Simulation summary

When K2SnWO6 [Fm-3m] is calculated with LAK (remark: doubtful), the hole effective mass (harmonic mean over directions) is 1.455 m₀.
When Cd3HgZn2Te6 [P3m1] (under 3 GPa) is calculated with BLYP, the hole effective mass (harmonic mean over directions) is 0.175 m₀.